Bi4Sb2S9 (C2/c, #15), Si_Sb center
functional: the study of a defect in HSE06 (with r2SCAN+rVV10's lattice and size correction)
HSE06 donor ionization energy: 0.54 eV
defect acceptor ionization energy EA − EV calculated with HSE06: 1.46 eV
HSE06-calculated depth ΔE of the deepest defect level from the closer of Ec and Ev: 0.54 eV

HfZr2C3 (P-3m1, #164)
functional: LDA
net magnetization: 0.00 Bohr magnetons per atom

antiperovskite Ti3InN(100) surface
functional: r2SCAN
remark: on the Ti2N side of (100), next to Ti
dissociation barrier of adsorbed H2 (r2SCAN): 0.26 eV
r2SCAN dissociative adsorption energy of H2 (adjacent fragments): -1.42 eV
ETS(H2 dissociation, r²SCAN): -0.11 eV

GdBiCr2O8 (I-4m2)
functional: r2SCAN+rVV10
modulus of rigidity: 39 GPa
Young's modulus of elasticity: 107 GPa